Calculated properties

In6Ga2TeSe5S2 (Cm, No. 8); rev-vdW-DF2; ΔE_mix vs. R3m In3GaSe3S and R3m In3GaTe3S: 8.416 meV atom⁻¹